First-principles data

ordered AlP0.5As0.25Sb0.25 (P3m1, trigonal)
functional: r2SCAN+D3(BJ)
volume: 22.9 Å3/atom